First-principles data

According to r²SCAN, CdTe:I (F-43m, N_I = 4.5×10²⁰ cm⁻³, 3.12% of Te sites) (periodic array of neutral dopants, at the undoped r2SCAN+rVV10 lattice, site symmetry -43m) (remark: not checked against measurements) has an avg. NN bond length at the I atom of 3.053 Å, a magnitude of the I off-centring from the lattice site of 0.00 Å and an average nearest-neighbor distance of the replaced atom in the undoped crystal of 2.822 Å.
According to r²SCAN, indium monoarsenide (InAs) (F-43m, no. 216) (in compression along [110], other stresses relaxed) has a separation of the indium–arsenic neighbours most extended by the load at 10% applied compressive strain of 2.630 Å and a separation of the indium–arsenic neighbours most extended by the load at 12% applied compressive strain of 2.626 Å.
At the r2SCAN+rVV10 level, the band of the wag of SiH2 bonded to N and O (one mode per cell) at the reacting site before the step O-H* + O-SiH2(NHtBu)* → (O)2SiH2* + tBuNH2 (earlier: SiH2(NHtBu)2 binds at O-H and loses NHtBu as tBuNH2) on amorphous InGaZnO4 with a surface OH density of 6.9 nm⁻² (1.2 nm² cell) (remark: not checked against measurements; one small patch, and a learned potential made the glass) shows an infrared intensity per cell for polarization perpendicular to the surface of 1.6 km/mol.
At the r²SCAN level, an O atom (bonded to 1 In and 3 Ga; to 1 In and 2 Ga without the defect; 3.57 Å from the defect) at interstitial H (charge -1; as a hydroxyl; nearest metals Ga at 2.5 Å, Ga at 2.5 Å, Ga at 2.6 Å, Ga at 2.6 Å and Ga at 3.0 Å) in amorphous In-Ga oxide (In:Ga = 1:5) (remark: not checked against measurements; a learned potential made the glass; metals trap two of the electrons, and in HSE06 such forms are almost never as stable as charge +1; without the cell's charged background, about 0.2 eV higher per unit of positive charge; with the core hole its sign may differ) shows an O 1s BE shift (initial state only) vs. mean O BE of the defect-free film of -0.70 eV and a ΔEB(O 1s, initial state) with respect to the same site in the defect-free cell of -0.11 eV.
At the r²SCAN level, the Ti_Hf–La_Zr center in hafnium zirconate (HfZrO4) (Pc, no. 7) (an ordered alloy, in its lowest form at each charge) (remark: the pair may not be bound; not checked against measurements) shows a relaxation volume in charge state -3 with the Fermi level at the valence band maximum of 17.0 Å3 and a relaxation volume for q = -3, EF at the CBM of 10.7 Å3.
At the r²SCAN level, the Mg_Ga–Li_Ga center in hexagonal gallium mononitride (net spin 2 μB at charge +1 and 1 μB at charge 0) (remark: the same atoms are lower as another defect; the spin is unsure; such energies were too low in their lab check) shows a vertical emission energy for radiative electron capture at charge state +1 of 1.44 eV and an optical ionization energy (vertical) for hole detrapping from charge +1 of 0.93 eV.
According to r2SCAN ΔSCF on r2SCAN+rVV10 geometries, a Ru atom (bonded to 8 C) of intact adsorbed RuCpEt(CO)2 on HfO2(-111) (monoclinic, hydroxylated, 2.3 terminal OH nm⁻² + 2.3 bridging OH nm⁻²) (coverage 0.76 per nm²) (remark: its lab check passed, but had no case like this; its calibration, in a metal, may not carry over; less sure for a transition metal in a compound) has a BE(Ru 3d5/2) relative to E_vac of the surface prior to adsorption (single-line experimental calibration) of 287.28 eV.
At the rev-vdW-DF2 level, the band of the Hf-N stretch of N bonded to two C and Hf (mixed with the rock of CH3 bonded to C; rock of CH3 bonded to N; the higher in wavenumber of 2 such; 2 modes per cell) at the reacting site after the step N-H* + Hf(NEtMe)4 → N-Hf(NEtMe)3* + HNEtMe on fully passivated Si(100)-2×1 with one NH2 on each dimer atom along one side of the row and one H on each along the other (1.2 nm² cell) (remark: the product may have lower forms) shows an ω_harm (intensity-weighted mean) of 549 cm-1.
According to rev-vdW-DF2, a bilayer of GaSe-type GaInTe2 (Te-In-Ga-Te from the bottom) on GaSe-type GaInTe2 (Te-Ga-In-Te from the bottom) sliding from AbbA BccB to AbbA CaaC stacking (sites lettered from the bottom, anions in capitals) (remark: the same calculation in r2SCAN+rVV10 missed its lab check; sensitive to the choice of valence shells) has a FK-model width of a shear domain boundary of 3.53 nm.
At the transition-state theory on r2SCAN+rVV10 level, the reaction Si-C + HBr → Si-Br + H-C of one molecule with one Si-C bond in hybrid organosilica glass (SiCOH) with CH2 substituted for one in four bridging oxygens (simulation cell Si32C16O48H32) (at one 1.85 Å bond picked as typical, with the attacked Si bonded to 2 O and 2 C, and the leaving C to 2 H and 2 Si at angles of 110°, 110° and 111° to the bond) (remark: not checked against measurements; the glass is a bond-switching model; may be several orders of magnitude too high; no tunnelling or back reaction) shows a base-10 logarithm of the unimolecular rate constant in s⁻¹ for reaction of the pre-reactive complex at 25 °C of -21.3 and a log10 of the reaction rate per bond in s⁻¹ at 25 °C, in equilibrium with the gas at 1 bar of -21.3.
At the r2SCAN on HSE06 geometries level, Ru on Al's site in wurtzite AlN (P63mc) (charge +2, spin 1/2, about Cs symmetry, nucleus: Al with 4 N at 1.85 to 2.01 Å, 3.03 Å from the atom with the most spin) (remark: the isotropic part lacks core polarization) shows an isotropic hyperfine parameter a for ²⁷Al of 20.9 MHz and a b(²⁷Al) = (A∥ − A_iso)/2 of 3.28 MHz.
According to HSE, (Si, Sn)-codoped t-HfO2 (P42/nmc) with dopants on 6.25% and 6.25% of cation sites, respectively (stress-free, one quasi-random Hf28Si2Sn2O64 cell) (remark: not checked against measurements; the tetragonal cell is distorted, and is tetragonal only on average) has an average high-frequency dielectric constant ε∞ of 4.27.
At the HSE level, the F_O–Al_Ti center in tetragonal strontium titanium trioxide (I4/mcm, no. 140) (charge +1, spin 1/2, on the O site with 4 Sr and 2 Ti at a mean 2.49 Å, about C1 symmetry, nucleus: O with 1 Al at 1.88 Å, 1 Ti at 1.90 Å and 3 Sr at 2.75 to 2.80 Å, 2.71 Å from the atom with the most spin) (remark: some of the distortion may be the host's own) shows a ¹⁷O principal hyperfine coupling constant (smallest in magnitude) of 1.18 MHz, a ¹⁷O A-tensor eigenvalue of intermediate magnitude of 1.39 MHz, a largest-magnitude principal value of the ¹⁷O hyperfine tensor of -6.74 MHz and a core-polarization contribution to the ¹⁷O isotropic hyperfine coupling constant of 2.21 MHz.
At the r2SCAN ΔSCF on r2SCAN+rVV10 geometries level, a C atom (bonded to 3 H and Si; one of 3 alike) of intact adsorbed SiMe3Cl on bare anatase TiO2(101) (coverage 0.86 per nm²) (remark: not checked against measurements; at best metastable, as a reacted form is lower) shows a ΔEB(C 1s) relative to C bound to one Si and 3 H in gaseous (CH3)3SiCl of -0.06 eV, a ΔEIS(C 1s) relative to C bonded to 3 H and Si in gaseous SiMe3Cl of 0.81 eV and a ΔEFS, final-state part of the C 1s CLS referenced to C bound to 3 H and Si in gaseous (CH3)3SiCl of -0.87 eV.
At the rev-vdW-DF2 level, the band of the rock of CH3 bonded to N (the highest in wavenumber of 3 such; 3 modes per cell) at the reacting site after the step O-SiMe3* + Sn(NMe2)4 → O-Sn(NMe2)3* + SiMe3(NMe2) (earlier: SiMe3(NMe2) binds at O-H and loses NMe2 as HNMe2) on SiO2(101) (α-cristobalite, 4.9 single silanols/nm²) (1.6 nm² cell) (remark: such values missed their lab check in r2SCAN+rVV10; the product may have lower forms) shows an ω_harm (intensity-weighted mean) of 1215 cm-1.
At the r2SCAN ΔSCF on HSE06 geometries level, a Si atom (bonded to 4 O at 1.61 to 1.66 Å; 3.8 Å from the defect's centre; 0.8 Å into the amorphous SiO2 from the interface) at interstitial O (charge 0; 1.8 Å into the amorphous HfO2 from the interface) in a stack of amorphous HfO2 on amorphous SiO2 (remark: atoms' shifts narrowly missed their lab check; one small model of the interface; includes a wider rearrangement of the stack; atoms move off their sites; the frozen core made Si's shifts 12% too large in test molecules) shows a Si 2p binding energy shift relative to the average inside the defect-free amorphous SiO2 of 0.18 eV.
At the PBEsol on HSE06 geometries level, the Vac_La–F_O center in hexagonal lanthanum sesquioxide (P-3m1, no. 164) (charge -3, spin 1/2, on the O site with 4 La at a mean 2.39 Å, about Cs symmetry, nucleus: F with 3 La at 2.48 to 2.49 Å, part of the defect, 2.48 Å from the atom with the most spin) (remark: in a test radical the isotropic part was over 25% off the all-electron value) shows an isotropic ¹⁹F hyperfine coupling constant of 6.15 MHz and a ¹⁹F dipolar hyperfine coupling T (A∥ = A_iso + 2T) of 21.2 MHz.
At the r2SCAN+rVV10 level, a lone N atom on free-standing monolayer h-BN with a four-atom defect hole consisting of one B site and its three neighbouring sites (where it lands) shows a harmonic frequency of the adsorbate's highest mode (frozen substrate) of 1073 cm-1, a harmonic vib. freq. of the guest (2nd highest, frozen host) of 626 cm-1 and a harmonic vib. freq. of the guest (3rd highest, fixed host) of 277 cm-1.
At the HSE level, the C_O–C_O center in beta-gallium sesquioxide (C2/m, no. 12) (charge +1, spin 1/2, on the O site with 3 Ga at a mean 1.91 Å and the O site with 3 Ga at a mean 1.91 Å, about Ci symmetry, nucleus: O with 3 Ga at 1.83 to 1.95 Å, 2.72 Å from the atom with the most spin, mean of 2 alike) shows a ¹⁷O Fermi contact term of -6.91 MHz, an anisotropic ¹⁷O hyperfine coupling constant b (A∥ = a + 2b) of -3.13 MHz, an electric quadrupole interaction constant eQV_zz/h of O-17 of 5.16 MHz, a η of 0.63, a Voronoi spin population of the atom of 0.018 electrons and an atomic s spin population ρs (PAW sphere) of 0.001 electrons.
At the r2SCAN+rVV10 level, the 180-degree domain wall lying in (010) in ferroelectric Pca21 Hf0.806Ti0.194O2 (with the tetragonal pattern kept and the polar layers in register, one random arrangement of 216 sites) (remark: not checked against measurements) shows a domain-wall energy of 243 mJ/m² and a mean domain wall migration barrier (flat wall, one step, oxygen staying in its cation tetrahedron) of 55 mJ/m².
At the r²SCAN level, C on Si's site with added H near the interface of nitrided SiO2 on 4H-SiC(11-20) (2.3 Å into the 4H-SiC from interface 1) (remark: one site in one model; the passivant doesn't stay bonded at the defect; the same calculation in HSE06 missed its lab check) shows a thermodynamic charge-state transition energy (+1/0) measured from the valence band top of 4H-SiC of 1.32 eV and a thermodynamic charge-state transition energy (0/-1) measured from the valence band top of 4H-SiC of 2.11 eV.
According to rev-vdW-DF2, an ordered monolayer of the carboxylic acid C7H6O2 (R-COOH → RCOO* + ½ H2, R = phenyl) on bare Re(0001) (4.36 molecules per nm², 2 per cell) (remark: a ring has leant over, and binds through its carbons) has an average number of bonds to the surface of 4.5 per molecule, an average O–Re bond length (molecule–surface) of 2.10 Å and an average C–Re bond length (molecule–surface) of 2.45 Å.
According to rev-vdW-DF2, the elementary step RhCl(CO)2* → Rh(CO)2* + Cl* on Al-covered Rh(111) with 11.9 preadsorbed Al atoms per nm² (1.01 nm² cell) (remark: this method missed its lab check on clean surfaces' barriers; a bond is so stretched that an adsorbate may be little more than its pieces; an adsorbed state may be short-lived; it may split as it lands; the search may have missed a lower arrangement of the layer) has an activation energy (Ea) relative to the adsorbed reactant state of 0.05 eV.
According to r2SCAN+rVV10, a neutral B atom on Al's site in hydrogen-terminated AlN(000-1) surface (H on three top atoms in four, 1.00 nm² cell) (remark: this method missed its lab check) has a ΔE_seg(L6→L2), negative for favourable segregation of -0.90 eV and an energy of the atom in the fourth layer relative to the sixth layer of -0.07 eV.
At the LAK on r2SCAN geometries level, a Ga atom (bonded to 4 O; 2.92 Å from the defect) at interstitial H (charge -1; as H on metal; nearest metals Ga at 1.6 Å, Ga at 2.3 Å, Ga at 2.8 Å, Ga at 2.9 Å and Zn at 3.0 Å) in amorphous Ga-Zn-O with Ga:Zn = 5:1 (remark: such values missed their lab check; a learned potential made the glass; usually not the lowest form at this charge) shows a ⁷¹Ga C_Q of -11.6 MHz.
According to r²SCAN, a single interstitial Co atom in a-As2Se3 (charge +1, mean over cells) (remark: a learned potential made the glass) has a Bader charge of cobalt (Co) at the saddle point of the diffusion hop of 0.57 e, a net spin moment at the migration saddle point of 1 μ_B, a minimum Co–neighbour separation at the saddle point of the migration path of 2.33 Å and a saddle-point strain energy of the amorphous network during migration of 2.24 eV.
At the r2SCAN+rVV10//rev-vdW-DF2 level, IrF6* dissociation to IrF5* + F* on F/Ir(211) with an initial coverage of 11.0 F atoms/nm² (1.09 nm² cell) (remark: the same calculation in rev-vdW-DF2 missed its lab check on clean surfaces' barriers; the layer rearranges into a higher form than its reference, and a lower one may exist; the barrier may be too high, as the path starts above the reactants' lowest state; a lower path, on which other bonds change too, may exist) shows an activation energy (Ea) relative to the adsorbed reactant state of 1.10 eV.
At the harmonic transition-state theory on RPBE//rev-vdW-DF2 level, SiH3N(CH3)2* → SiH2N(CH3)2* + H* on the Si-terminated NiSi2(111) surface with 7.8 CO/nm² preadsorbed (1.15 nm² cell) (remark: the surface itself rearranges; an adsorbed state may be short-lived; the layer has a lower arrangement that the search missed; the layer is metastable; may be too fast, as any rise to the separated fragments isn't counted; the reactant is unbound in this method, so this means little) shows a log10 of the forward rate coefficient in s⁻¹ at 200 °C of 1.8, a log10 of the forward rate coefficient in s⁻¹ at 300 °C of 3.7 and a log10 of the forward rate coefficient in s⁻¹ at 400 °C of 5.1.
According to ωB97M-V//ωB97X-D3(BJ), the silyl-transfer reaction Ta(CH3O)5 + SiH4 → Ta(CH3O)4(SiH3) + CH3OH in the gas phase (remark: not checked against measurements) has an activation enthalpy at 298 K relative to the separated reactants on the singlet surface of 131.8 kJ mol⁻¹.
At the HISS + one-dimensional multiphonon theory with HSE06 coupling level, Au_Si in zincblende SiGe (an ordered alloy, net spin 1 μB at charge 0 and 0 μB at charge -1) (remark: the spin is unsure; a lower electronic state was found; from an extrapolated curve; other routes probably dominate; such values missed their lab check badly, and real capture can be far faster) shows a direct MPE hole capture cross section at 300 K (initial charge -1) of 6.3e-18 cm².
According to DD-PBE0 on r2SCAN geometries, an extra Y atom in hydrogenated amorphous silicon carbonitride (SiCN:H) with 21% H (charge +1, Fermi level at mid-gap, mean over cells' lowest sites) (remark: not checked against measurements; the glass is a bond-switching model; the guest binds to a flaw of the glass in some cells; the glass settled further in some cells) has a solution energy relative to an isolated Y atom of -6.09 eV.
According to HSE, an N vacancy near the interface of Si3N4 on GaN(1-100) (4.4 Å into the GaN from interface 2, at a site bonded to 4 Ga) (remark: one site in one model; this method missed its lab check) has a 0/-1 trap level above the valence band edge of amorphous Si3N4 of 2.11 eV and a CTL (0/-1) depth below the a-Si3N4 CBM of 2.33 eV.